compound; symmetry; method; remark; calculated band-gap energy [eV]
Zr5TiRu4; P4/mmm, #123; DFT (r2SCAN); -; 0.0
NaOsTeO6; P312, #149; hybrid DFT (HSE06); -; 2.2
LiAgSe; Fddd; hybrid DFT (HSE06); -; 2.4
Li3Y2PaS6; C2/m, #12; hybrid DFT (HSE06); -; 0.0
K3ScIn2O6; C2/m, #12; hybrid DFT (HSE06); -; 4.2
ErAcPdSe3; P21/m; hybrid DFT (HSE06); 4f levels left out; 0.7
C21H14NOP; P21, #4; hybrid DFT (HSE06); -; 3.1
Tl2Mo7O22; C2/c, #15; hybrid DFT (HSE06); -; 3.7
V-phase Nb4Ni4Si7; -; hybrid DFT (HSE06); -; 0.0
In4Sb3P; Pmm2, #25; r²SCAN+rVV10; -; 0.0
BeSnSb2; I-42d, #122; hybrid DFT (HSE06); -; 0.6
TaNiSe3; Ama2, #40; hybrid DFT (HSE06); -; 0.0